Relaxed structures from a DFT study of the reaction O-H* + AlMe2(OiPr) → O-AlMe(OiPr)* + CH4 (first ligand exchange) on hydroxylated anatase TiO2(001), with 4.7 terminal OH per nm²

They can include metastable forms and reference structures, such as a clean host or a free molecule. Learned potentials proposed many of the starting structures, and made any amorphous part.

A slab (AlC5H25O79Ti36), relaxed in r2SCAN+rVV10 with the first 63 atoms held:
146
Lattice="11.3252 0 0 0 11.3252 0 0 0 27.5" pbc="T T F"
H 8.209 0.358 6
H 1.219 0.565 6.51
H 5.074 3.08 6.616
O 7.602 0.597 6.709
H 11.316 2.146 6.725
O 0.296 0.587 6.818
O 3.492 0.589 6.821
H 3.692 1.567 6.768
H 7.426 2.144 6.76
O 11.254 3.138 6.788
O 4.137 3.077 6.883
O 7.269 3.125 6.881
O 0.017 5.879 7.621
O 3.733 5.895 7.627
O 7.56 5.909 7.598
O 11.28 9.149 7.622
O 3.805 9.166 7.598
O 7.571 9.197 7.658
Ti 11.31 4.165 8.206
Ti 3.755 10.856 8.22
Ti 7.536 10.867 8.233
Ti 3.772 4.221 8.28
Ti 7.527 4.213 8.252
Ti 11.322 10.812 8.269
Ti -0.001 7.499 8.414
Ti 3.772 7.538 8.405
Ti 7.549 7.511 8.417
O 5.666 11.151 8.643
O 1.909 3.917 8.657
O 9.411 4.004 8.693
O 9.453 11.131 8.65
O 5.644 4.198 8.778
O 5.663 7.532 8.775
O 9.434 7.519 8.785
O 1.884 7.566 8.78
O 1.871 10.9 8.752
O 3.765 3.738 10.233
O 7.541 3.722 10.218
O 11.323 3.737 10.187
O 7.551 11.246 10.197
O 11.315 11.25 10.237
O 3.781 11.277 10.204
O 3.774 7.502 10.328
O 7.546 7.479 10.333
O 11.324 7.494 10.337
Ti 1.874 3.714 10.639
Ti 9.431 3.734 10.633
Ti 5.655 11.305 10.639
Ti 9.438 11.298 10.65
Ti 5.659 3.75 10.664
Ti 1.887 7.501 10.727
Ti 5.658 7.518 10.728
Ti 9.437 7.509 10.728
Ti 1.89 11.271 10.658
O 1.876 1.839 11.058
O 5.665 1.846 11.059
O 9.434 1.844 11.06
O 1.883 5.615 11.093
O 5.657 5.631 11.125
O 9.435 5.617 11.103
O 1.894 9.389 11.119
O 5.66 9.404 11.093
O 9.427 9.398 11.096
O 5.651 11.284 12.6
O 9.432 11.3 12.642
O 1.869 3.722 12.666
O 5.663 3.725 12.7
O 9.442 3.729 12.682
O 1.914 7.502 12.689
O 5.657 7.522 12.692
O 9.401 7.511 12.684
O 1.892 11.297 12.659
Ti 1.903 9.412 13.026
Ti 5.659 9.41 13.023
Ti 9.407 9.42 13.015
Ti 5.659 1.826 13.082
Ti 1.863 1.859 13.122
Ti 9.457 1.87 13.113
Ti 1.867 5.594 13.107
Ti 5.663 5.594 13.122
Ti 9.438 5.608 13.117
O 3.78 9.431 13.429
O 7.533 9.425 13.422
O 11.319 9.382 13.36
O 3.765 1.838 13.537
O 7.56 1.812 13.516
O 11.319 1.816 13.548
O 3.768 5.637 13.542
O -0.001 5.663 13.512
O 7.543 5.633 13.565
O 5.673 1.377 14.958
O 1.882 9.409 14.97
O 5.656 9.424 14.993
O 9.429 9.391 14.956
O 1.897 1.771 15.12
O 9.407 1.799 15.133
O 1.878 5.757 15.087
O 5.639 5.828 15.091
O 9.453 5.783 15.08
Ti 11.315 9.4 15.234
Ti 3.772 9.414 15.344
Ti 7.542 9.392 15.348
Ti 3.798 1.402 15.499
Ti 7.549 1.381 15.475
Ti 0.012 5.964 15.548
Ti 3.778 6.062 15.498
Ti 7.552 6.051 15.546
Ti 0.028 1.569 15.613
H 10.159 3.758 15.812
O 11.303 11.134 15.844
O 0.001 7.713 15.948
O 11.117 3.766 15.975
O 3.727 7.744 16.099
O 7.562 7.765 16.138
O 3.716 11.04 16.146
O 7.62 11.037 16.134
O 4.167 2.459 16.884
O 7.115 2.486 16.878
H 4.043 3.456 16.939
H 7.449 4.041 17.048
O 3.744 4.968 16.976
O 7.562 5.026 16.964
H 6.161 2.462 17.101
O 0.094 5.632 17.447
O 0.061 1.856 17.501
H 2.998 4.972 17.597
H 1.372 10.75 17.816
H 10.046 10.78 17.865
Al 0.006 3.773 17.951
H 0.115 6.373 18.057
C 1.348 0.126 18.65
H 2.228 0.767 18.583
C 0.08 0.954 18.645
H 2.536 3.171 18.595
H 8.86 3.164 18.568
C 10.125 0.145 18.705
H 9.255 0.803 18.695
C 1.711 3.769 18.99
C 9.666 3.758 19.008
H 2.101 4.768 19.232
H 9.255 4.757 19.173
H 0.101 1.617 19.515
H 1.407 10.885 19.582
H 10.106 10.894 19.632
H 1.491 3.334 19.973
H 9.853 3.327 19.999

A slab (AlC5H25O79Ti36), relaxed in r2SCAN+rVV10 with the first 63 atoms held:
146
Lattice="11.3252 0 0 0 11.3252 0 0 0 27.5" pbc="T T F"
H 8.209 0.358 6
H 1.219 0.565 6.51
H 5.074 3.08 6.616
O 7.602 0.597 6.709
H 11.316 2.146 6.725
O 0.296 0.587 6.818
O 3.492 0.589 6.821
H 3.692 1.567 6.768
H 7.426 2.144 6.76
O 11.254 3.138 6.788
O 4.137 3.077 6.883
O 7.269 3.125 6.881
O 0.017 5.879 7.621
O 3.733 5.895 7.627
O 7.56 5.909 7.598
O 11.28 9.149 7.622
O 3.805 9.166 7.598
O 7.571 9.197 7.658
Ti 11.31 4.165 8.206
Ti 3.755 10.856 8.22
Ti 7.536 10.867 8.233
Ti 3.772 4.221 8.28
Ti 7.527 4.213 8.252
Ti 11.322 10.812 8.269
Ti -0.001 7.499 8.414
Ti 3.772 7.538 8.405
Ti 7.549 7.511 8.417
O 5.666 11.151 8.643
O 1.909 3.917 8.657
O 9.411 4.004 8.693
O 9.453 11.131 8.65
O 5.644 4.198 8.778
O 5.663 7.532 8.775
O 9.434 7.519 8.785
O 1.884 7.566 8.78
O 1.871 10.9 8.752
O 3.765 3.738 10.233
O 7.541 3.722 10.218
O 11.323 3.737 10.187
O 7.551 11.246 10.197
O 11.315 11.25 10.237
O 3.781 11.277 10.204
O 3.774 7.502 10.328
O 7.546 7.479 10.333
O 11.324 7.494 10.337
Ti 1.874 3.714 10.639
Ti 9.431 3.734 10.633
Ti 5.655 11.305 10.639
Ti 9.438 11.298 10.65
Ti 5.659 3.75 10.664
Ti 1.887 7.501 10.727
Ti 5.658 7.518 10.728
Ti 9.437 7.509 10.728
Ti 1.89 11.271 10.658
O 1.876 1.839 11.058
O 5.665 1.846 11.059
O 9.434 1.844 11.06
O 1.883 5.615 11.093
O 5.657 5.631 11.125
O 9.435 5.617 11.103
O 1.894 9.389 11.119
O 5.66 9.404 11.093
O 9.427 9.398 11.096
O 5.647 11.288 12.606
O 9.429 11.298 12.642
O 1.859 3.721 12.664
O 5.663 3.728 12.703
O 9.447 3.729 12.681
O 1.913 7.497 12.695
O 5.66 7.528 12.679
O 9.407 7.507 12.686
O 1.889 11.294 12.655
Ti 1.903 9.407 13.026
Ti 5.658 9.416 13.021
Ti 9.41 9.419 13.014
Ti 5.644 1.836 13.087
Ti 1.85 1.851 13.119
Ti 9.453 1.869 13.111
Ti 1.873 5.583 13.11
Ti 5.668 5.608 13.115
Ti 9.446 5.604 13.122
O 3.78 9.426 13.426
O 7.535 9.424 13.419
O 11.32 9.382 13.359
O 3.754 1.837 13.533
O 7.554 1.806 13.517
O 11.309 1.809 13.541
O 3.765 5.629 13.537
O 0.007 5.666 13.535
O 7.555 5.626 13.557
O 5.659 1.436 14.976
O 5.651 5.968 15.032
O 1.883 9.421 14.969
O 5.658 9.421 14.991
O 9.43 9.382 14.955
O 1.882 1.748 15.107
O 9.401 1.806 15.135
O 1.902 5.683 15.128
O 9.443 5.751 15.104
Ti 11.317 9.392 15.234
Ti 3.774 9.418 15.342
Ti 7.544 9.4 15.342
Ti 3.778 1.408 15.505
Ti 7.547 1.395 15.47
Ti 3.767 6.074 15.492
Ti 7.545 6.076 15.532
Ti 0.021 1.559 15.621
Ti 0.013 5.94 15.569
H 10.159 3.741 15.818
O 11.282 11.121 15.846
O 0.023 7.694 15.931
O 11.117 3.748 15.978
O 3.723 7.755 16.102
O 7.579 7.777 16.144
O 3.727 11.042 16.143
O 7.612 11.049 16.119
O 4.042 2.445 16.922
O 7.131 2.494 16.893
H 3.929 3.433 17.011
H 7.384 4.067 17.033
O 4.062 5.016 16.975
O 7.385 5.061 16.969
H 6.191 2.428 17.146
H 4.935 5.151 17.377
O 0.083 1.832 17.498
O 0.033 5.623 17.46
H 1.355 10.692 17.794
H 10.055 10.788 17.932
Al 0.011 3.759 17.962
H 0.151 6.351 18.075
H 2.278 0.701 18.496
H 8.836 3.139 18.486
C 1.386 0.085 18.613
C 0.138 0.943 18.65
C 10.172 0.158 18.763
H 9.313 0.83 18.776
H 2.402 2.987 18.79
H 2.266 4.732 18.854
C 9.634 3.712 18.963
C 1.705 3.804 18.99
H 9.23 4.713 19.145
H 0.213 1.617 19.51
H 1.47 10.861 19.553
H 10.174 10.914 19.695
H 9.788 3.253 19.947
H 1.459 3.744 20.058

A slab (AlC5H25O79Ti36), relaxed in r2SCAN+rVV10 with the first 63 atoms held:
146
Lattice="11.3252 0 0 0 11.3252 0 0 0 27.5" pbc="T T F"
H 8.209 0.358 6
H 1.219 0.565 6.51
H 5.074 3.08 6.616
O 7.602 0.597 6.709
H 11.316 2.146 6.725
O 0.296 0.587 6.818
O 3.492 0.589 6.821
H 3.692 1.567 6.768
H 7.426 2.144 6.76
O 11.254 3.138 6.788
O 4.137 3.077 6.883
O 7.269 3.125 6.881
O 0.017 5.879 7.621
O 3.733 5.895 7.627
O 7.56 5.909 7.598
O 11.28 9.149 7.622
O 3.805 9.166 7.598
O 7.571 9.197 7.658
Ti 11.31 4.165 8.206
Ti 3.755 10.856 8.22
Ti 7.536 10.867 8.233
Ti 3.772 4.221 8.28
Ti 7.527 4.213 8.252
Ti 11.322 10.812 8.269
Ti -0.001 7.499 8.414
Ti 3.772 7.538 8.405
Ti 7.549 7.511 8.417
O 5.666 11.151 8.643
O 1.909 3.917 8.657
O 9.411 4.004 8.693
O 9.453 11.131 8.65
O 5.644 4.198 8.778
O 5.663 7.532 8.775
O 9.434 7.519 8.785
O 1.884 7.566 8.78
O 1.871 10.9 8.752
O 3.765 3.738 10.233
O 7.541 3.722 10.218
O 11.323 3.737 10.187
O 7.551 11.246 10.197
O 11.315 11.25 10.237
O 3.781 11.277 10.204
O 3.774 7.502 10.328
O 7.546 7.479 10.333
O 11.324 7.494 10.337
Ti 1.874 3.714 10.639
Ti 9.431 3.734 10.633
Ti 5.655 11.305 10.639
Ti 9.438 11.298 10.65
Ti 5.659 3.75 10.664
Ti 1.887 7.501 10.727
Ti 5.658 7.518 10.728
Ti 9.437 7.509 10.728
Ti 1.89 11.271 10.658
O 1.876 1.839 11.058
O 5.665 1.846 11.059
O 9.434 1.844 11.06
O 1.883 5.615 11.093
O 5.657 5.631 11.125
O 9.435 5.617 11.103
O 1.894 9.389 11.119
O 5.66 9.404 11.093
O 9.427 9.398 11.096
O 5.659 11.293 12.616
O 9.431 11.292 12.634
O 1.872 3.73 12.665
O 5.662 3.736 12.701
O 9.439 3.734 12.682
O 1.902 7.496 12.69
O 5.649 7.527 12.683
O 9.404 7.505 12.689
O 1.895 11.291 12.655
Ti 1.901 9.413 13.024
Ti 5.655 9.421 13.021
Ti 9.408 9.414 13.014
Ti 5.668 1.839 13.108
Ti 9.462 1.849 13.113
Ti 1.862 1.853 13.118
Ti 1.863 5.589 13.109
Ti 5.645 5.603 13.107
Ti 9.431 5.589 13.109
O 3.777 9.443 13.424
O 7.533 9.447 13.42
O 11.317 9.393 13.359
O 0.009 1.824 13.507
O 3.775 1.836 13.539
O 7.568 1.834 13.534
O 3.756 5.646 13.543
O 7.539 5.661 13.547
O 11.306 5.669 13.546
O 5.679 1.497 15.008
O 1.882 9.36 14.967
O 5.653 9.382 14.989
O 9.427 9.377 14.958
O 1.88 1.717 15.089
O 9.465 1.681 15.068
O 1.886 5.698 15.121
O 9.4 5.67 15.144
O 5.637 5.88 15.063
Ti 11.316 9.371 15.234
Ti 3.77 9.407 15.339
Ti 7.54 9.405 15.34
Ti 3.791 1.4 15.501
Ti 7.565 1.395 15.511
Ti 3.769 6.065 15.507
Ti 7.545 6.057 15.509
Ti 0.026 1.523 15.603
Ti 0.009 5.918 15.563
H 10.157 3.716 15.806
O 11.3 7.665 15.932
O 0.012 11.083 15.866
O 11.114 3.723 15.973
O 3.712 7.731 16.112
O 7.566 7.734 16.106
O 3.723 11.018 16.135
O 7.594 11.011 16.146
O 3.947 2.446 16.898
O 7.541 2.441 16.914
H 4.044 3.434 16.957
H 7.496 3.428 17.042
O 3.954 5.023 17.034
O 7.256 4.996 16.995
H 6.365 5.059 17.371
O 0.02 1.821 17.494
O 0.076 5.596 17.458
H 3.277 5.051 17.728
H 10.1 10.654 17.875
H 1.395 10.779 17.877
Al 11.318 3.728 17.953
H 0.101 6.328 18.078
H 9.2 0.692 18.546
H 2.542 3.226 18.512
C 0.018 0.932 18.647
C 1.314 0.15 18.711
C 10.092 0.076 18.667
H 2.172 0.821 18.682
H 9.021 4.648 18.752
H 9.045 2.918 19.027
C 1.703 3.751 18.973
C 9.669 3.814 19.035
H 2.024 4.772 19.225
H 11.3 1.607 19.509
H 1.35 10.908 19.644
H 10.027 10.887 19.628
H 1.56 3.263 19.945
H 9.955 3.989 20.08

A slab (AlC5H25O79Ti36), relaxed in r2SCAN+rVV10 with the first 63 atoms held:
146
Lattice="11.3252 0 0 0 11.3252 0 0 0 27.5" pbc="T T F"
H 8.209 0.358 6
H 1.219 0.565 6.51
H 5.074 3.08 6.616
O 7.602 0.597 6.709
H 11.316 2.146 6.725
O 0.296 0.587 6.818
O 3.492 0.589 6.821
H 3.692 1.567 6.768
H 7.426 2.144 6.76
O 11.254 3.138 6.788
O 4.137 3.077 6.883
O 7.269 3.125 6.881
O 0.017 5.879 7.621
O 3.733 5.895 7.627
O 7.56 5.909 7.598
O 11.28 9.149 7.622
O 3.805 9.166 7.598
O 7.571 9.197 7.658
Ti 11.31 4.165 8.206
Ti 3.755 10.856 8.22
Ti 7.536 10.867 8.233
Ti 3.772 4.221 8.28
Ti 7.527 4.213 8.252
Ti 11.322 10.812 8.269
Ti -0.001 7.499 8.414
Ti 3.772 7.538 8.405
Ti 7.549 7.511 8.417
O 9.453 11.131 8.65
O 5.666 11.151 8.643
O 1.91 3.917 8.657
O 9.411 4.004 8.693
O 5.644 4.198 8.778
O 5.663 7.532 8.775
O 9.434 7.519 8.785
O 1.884 7.566 8.78
O 1.871 10.9 8.752
O 3.765 3.738 10.233
O 7.541 3.722 10.218
O 11.323 3.737 10.187
O 7.551 11.246 10.197
O 11.315 11.25 10.237
O 3.781 11.277 10.204
O 3.774 7.502 10.328
O 7.546 7.479 10.333
O 11.324 7.494 10.337
Ti 1.874 3.714 10.639
Ti 9.431 3.734 10.633
Ti 5.655 11.305 10.639
Ti 9.438 11.298 10.65
Ti 5.659 3.75 10.664
Ti 1.887 7.501 10.727
Ti 5.658 7.518 10.728
Ti 9.437 7.51 10.728
Ti 1.89 11.271 10.658
O 1.876 1.839 11.058
O 5.665 1.846 11.06
O 9.434 1.844 11.06
O 1.883 5.615 11.093
O 5.657 5.632 11.125
O 9.435 5.617 11.103
O 1.894 9.389 11.119
O 5.66 9.404 11.093
O 9.427 9.398 11.096
O 1.87 11.286 12.647
O 5.663 11.292 12.627
O 9.442 11.293 12.638
O 1.899 3.722 12.675
O 5.665 3.726 12.69
O 9.404 3.725 12.679
O 1.858 7.511 12.67
O 5.663 7.518 12.694
O 9.44 7.506 12.687
Ti 1.861 9.409 13.039
Ti 5.661 9.416 13.025
Ti 9.439 9.413 13.03
Ti 1.854 1.848 13.103
Ti 5.68 1.846 13.096
Ti 9.453 1.86 13.109
Ti 1.861 5.605 13.09
Ti 5.67 5.598 13.114
Ti 9.431 5.596 13.124
O 3.764 9.395 13.424
O 7.546 9.391 13.42
O 11.315 9.399 13.441
O 3.784 1.802 13.523
O 7.549 1.8 13.535
O 11.318 1.86 13.526
O 3.771 5.64 13.51
O 11.314 5.578 13.546
O 7.536 5.625 13.572
O 1.909 1.6 15.041
O 1.888 6.027 14.987
O 1.884 9.41 14.998
O 5.655 9.447 14.972
O 9.422 9.408 14.984
O 5.664 1.646 15.062
O 9.42 1.66 15.082
O 5.621 5.787 15.1
O 9.442 5.851 15.074
Ti 3.765 9.41 15.325
Ti 7.544 9.375 15.335
Ti 3.767 6.105 15.435
Ti 11.31 9.385 15.377
Ti 3.777 1.407 15.457
Ti 7.565 1.39 15.517
Ti 0.002 6.05 15.529
Ti 11.323 1.407 15.587
Ti 7.549 6.031 15.552
O 3.806 7.774 16.108
O 7.512 7.754 16.125
O 3.783 11.085 16.106
O 7.532 11.051 16.117
O 11.305 7.752 16.175
O 11.31 10.999 16.191
O 3.425 4.925 16.834
H 3.708 3.512 16.906
O 0.24 4.925 16.872
O 0.144 2.37 16.988
O 3.781 2.486 17.019
H 0.154 3.918 16.968
O 7.561 4.994 16.963
O 7.488 2.41 17.057
H 7.566 4.006 17.081
H 2.493 4.967 17.117
H 6.936 2.076 17.775
H 1.105 1.644 17.965
H 1.299 9.885 18.101
O 1.834 1.173 18.512
H 5.134 0.082 18.555
H 10.658 0.108 18.61
Al 3.456 2.043 18.773
H 2.825 10.09 18.982
C 1.739 10.144 19.064
C 4.835 0.777 19.347
C 1.297 0.205 19.477
H 2.148 4.158 19.463
C 11.122 0.368 19.562
H 5.734 1.321 19.665
H 3.871 4.417 19.708
H 10.85 1.394 19.816
C 3.076 3.671 19.782
H 1.411 9.412 19.804
H 4.552 0.169 20.211
H 10.731 11.027 20.332
H 1.753 0.472 20.438
H 2.956 3.448 20.848

A slab (H12O78Ti36), relaxed in r2SCAN+rVV10 with the first 63 atoms held:
126
Lattice="11.3252 0 0 0 11.3252 0 0 0 27.5" pbc="T T F"
H 8.209 0.358 6
H 1.219 0.565 6.51
H 5.074 3.08 6.616
O 7.602 0.597 6.709
H 11.316 2.146 6.725
O 0.296 0.587 6.818
O 3.492 0.589 6.821
H 3.692 1.567 6.768
H 7.426 2.144 6.76
O 11.254 3.138 6.788
O 4.137 3.077 6.883
O 7.269 3.125 6.881
O 0.017 5.879 7.621
O 3.733 5.895 7.627
O 7.56 5.909 7.598
O 11.28 9.149 7.622
O 3.805 9.166 7.598
O 7.571 9.197 7.658
Ti 11.31 4.165 8.206
Ti 3.755 10.856 8.22
Ti 7.536 10.867 8.233
Ti 3.772 4.221 8.28
Ti 7.527 4.213 8.252
Ti 11.322 10.812 8.269
Ti -0.001 7.499 8.414
Ti 3.772 7.538 8.405
Ti 7.549 7.511 8.417
O 9.453 11.131 8.65
O 5.666 11.151 8.643
O 1.91 3.917 8.657
O 9.411 4.004 8.693
O 5.644 4.198 8.778
O 5.663 7.532 8.775
O 9.434 7.519 8.785
O 1.884 7.566 8.78
O 1.871 10.9 8.752
O 3.765 3.738 10.233
O 7.541 3.722 10.218
O 11.323 3.737 10.187
O 7.551 11.246 10.197
O 11.315 11.25 10.237
O 3.781 11.277 10.204
O 3.774 7.502 10.328
O 7.546 7.479 10.333
O 11.324 7.494 10.337
Ti 1.874 3.714 10.639
Ti 9.431 3.734 10.633
Ti 5.655 11.305 10.639
Ti 9.438 11.298 10.65
Ti 5.659 3.75 10.664
Ti 1.887 7.501 10.727
Ti 5.658 7.518 10.728
Ti 9.437 7.51 10.728
Ti 1.89 11.271 10.658
O 1.876 1.839 11.058
O 5.665 1.846 11.06
O 9.434 1.844 11.06
O 1.883 5.615 11.093
O 5.657 5.632 11.125
O 9.435 5.617 11.103
O 1.894 9.389 11.119
O 5.66 9.404 11.093
O 9.427 9.398 11.096
O 1.886 11.291 12.647
O 5.657 11.285 12.603
O 9.434 11.299 12.639
O 1.876 3.723 12.671
O 5.655 3.73 12.693
O 9.44 3.733 12.682
O 1.891 7.501 12.696
O 5.656 7.516 12.699
O 9.423 7.519 12.672
Ti 1.881 9.406 13.04
Ti 5.659 9.411 13.031
Ti 9.43 9.421 13.029
Ti 1.885 1.842 13.111
Ti 5.658 1.829 13.078
Ti 9.443 1.869 13.105
Ti 1.879 5.585 13.108
Ti 5.662 5.591 13.127
Ti 9.427 5.612 13.103
O 3.772 9.442 13.431
O 7.543 9.426 13.43
O 11.319 9.425 13.423
O 7.552 1.835 13.508
O 3.775 1.856 13.521
O 0.002 5.636 13.523
O 11.318 1.836 13.555
O 3.766 5.64 13.566
O 7.537 5.618 13.561
O 5.671 1.388 14.961
O 1.906 1.598 15.049
O 9.448 5.987 15.012
O 1.882 9.405 14.984
O 5.656 9.406 14.985
O 9.433 9.37 14.977
O 9.407 1.682 15.083
O 1.863 5.768 15.109
O 5.651 5.762 15.125
Ti 3.769 9.411 15.345
Ti 11.317 9.421 15.344
Ti 7.546 9.388 15.353
Ti 0.006 1.429 15.54
Ti 3.79 1.382 15.492
Ti 7.544 1.374 15.465
Ti 3.78 6.046 15.526
Ti 7.563 6.059 15.542
Ti 11.321 6.096 15.489
O 3.747 7.72 16.092
O 0.031 7.764 16.123
O 7.517 7.756 16.149
O 7.587 11.032 16.133
O 11.301 11.046 16.135
O 3.753 11.018 16.16
O 7.168 2.531 16.847
O 4.057 2.481 16.853
O 0.061 2.463 16.953
H 0.003 3.455 17.026
H 3.887 3.458 16.993
H 7.621 4.039 16.997
O 7.816 5.019 16.957
O 11.034 5.015 16.959
H 6.228 2.534 17.105
O 3.712 5.003 17.059
H 10.115 5.043 17.276
H 3.106 5.251 17.766

A slab (AlC4H21O79Ti36), relaxed in r2SCAN+rVV10 with the first 63 atoms held:
141
Lattice="11.3252 0 0 0 11.3252 0 0 0 27.5" pbc="T T F"
H 8.209 0.358 6
H 1.219 0.565 6.51
H 5.074 3.08 6.616
O 7.602 0.597 6.709
H 11.316 2.146 6.725
O 0.296 0.587 6.818
O 3.492 0.589 6.821
H 3.692 1.567 6.768
H 7.426 2.144 6.76
O 11.254 3.138 6.788
O 4.137 3.077 6.883
O 7.269 3.125 6.881
O 0.017 5.879 7.621
O 3.733 5.895 7.627
O 7.56 5.909 7.598
O 11.28 9.149 7.622
O 3.805 9.166 7.598
O 7.571 9.197 7.658
Ti 11.31 4.165 8.206
Ti 3.755 10.856 8.22
Ti 7.536 10.867 8.233
Ti 3.772 4.221 8.28
Ti 7.527 4.213 8.252
Ti 11.322 10.812 8.269
Ti -0.001 7.499 8.414
Ti 3.772 7.538 8.405
Ti 7.549 7.511 8.417
O 5.666 11.151 8.643
O 1.909 3.917 8.657
O 9.411 4.004 8.693
O 9.453 11.131 8.65
O 5.644 4.198 8.778
O 5.663 7.532 8.775
O 9.434 7.519 8.785
O 1.884 7.566 8.78
O 1.871 10.9 8.752
O 3.765 3.738 10.233
O 7.541 3.722 10.218
O 11.323 3.737 10.187
O 7.551 11.246 10.197
O 11.315 11.25 10.237
O 3.781 11.277 10.204
O 3.774 7.502 10.328
O 7.546 7.479 10.333
O 11.324 7.494 10.337
Ti 1.874 3.714 10.639
Ti 9.431 3.734 10.633
Ti 5.655 11.305 10.639
Ti 9.438 11.298 10.65
Ti 5.659 3.75 10.664
Ti 1.887 7.501 10.727
Ti 5.658 7.518 10.728
Ti 9.437 7.509 10.728
Ti 1.89 11.271 10.658
O 1.876 1.839 11.058
O 5.665 1.846 11.059
O 9.434 1.844 11.06
O 1.883 5.615 11.093
O 5.657 5.631 11.125
O 9.435 5.617 11.103
O 1.894 9.389 11.119
O 5.66 9.404 11.093
O 9.427 9.398 11.096
O 5.635 11.282 12.598
O 9.432 11.297 12.637
O 1.872 3.721 12.673
O 5.669 3.719 12.694
O 9.425 3.723 12.681
O 1.882 7.515 12.668
O 5.663 7.513 12.703
O 9.445 7.509 12.684
O 1.877 11.298 12.657
Ti 1.876 9.415 13.042
Ti 5.654 9.407 13.031
Ti 9.437 9.413 13.031
Ti 5.631 1.828 13.063
Ti 1.858 1.863 13.107
Ti 9.42 1.865 13.096
Ti 1.887 5.615 13.097
Ti 5.688 5.589 13.133
Ti 9.449 5.603 13.128
O 3.768 9.403 13.437
O 7.544 9.39 13.419
O 11.321 9.408 13.435
O 3.747 1.84 13.523
O 7.53 1.791 13.502
O 0.015 5.59 13.546
O 3.791 5.61 13.538
O 11.294 1.823 13.555
O 7.558 5.599 13.573
O 5.647 1.386 14.948
O 1.912 6.087 14.98
O 1.881 9.44 14.995
O 9.43 9.429 14.974
O 5.66 9.492 14.979
O 1.878 1.721 15.1
O 9.359 1.714 15.098
O 5.654 5.777 15.132
O 9.477 5.924 15.058
Ti 7.547 9.384 15.338
Ti 7.507 1.365 15.448
Ti 3.771 9.436 15.354
Ti 11.319 9.452 15.365
Ti 3.764 1.416 15.49
Ti 11.3 1.479 15.542
Ti 0.035 6.143 15.516
Ti 3.785 6.106 15.477
Ti 7.588 6.041 15.574
O 3.828 7.787 16.118
O 7.522 7.775 16.134
O 7.595 11.059 16.12
O 11.283 11.108 16.147
O 11.317 7.835 16.17
O 3.725 11.074 16.158
O 4.179 2.527 16.848
O 6.917 2.444 16.931
O 11.167 2.595 16.912
H 3.883 3.484 16.933
H 0.176 4.085 16.93
O 3.408 4.967 16.884
O 0.31 5.085 16.909
H 5.92 2.477 16.954
O 7.76 5.016 16.96
H 2.468 4.984 17.146
H 10.283 2.744 17.554
Al 7.669 3.666 18.07
O 9.267 2.965 18.386
H 10.134 0.421 18.556
H 8.402 0.491 18.922
C 9.398 0.728 19.303
H 5.564 4.36 19.304
H 0.354 2.284 19.444
C 9.528 2.211 19.598
C 6.516 3.916 19.613
C 10.894 2.591 20.136
H 6.277 2.98 20.127
H 9.567 0.143 20.209
H 8.763 2.506 20.325
H 10.962 3.67 20.281
H 6.95 4.591 20.356
H 11.068 2.1 21.094
